| crystal | system | theory | remark | Hf 4f7/2 BE shift from the substrate signal [eV] |
|---|---|---|---|---|
| hydroxylated monoclinic HfO2(-111), with 2.3 terminal OH and 2.3 bridging OH per nm² | surface Hf atom (bonded to 6 O, and to O of the adsorbate; 2.0 Å below the adsorbate-free surface's top heavy atom; one of 2 alike) beside intact adsorbed Hf(OMe)4, coverage 0.76 per nm² | HSE06 ΔSCF on r²SCAN+rVV10 geometries | its lab check passed, but had no case like this; a bond of the surface opens; less sure for a transition metal in a compound | 0.07 |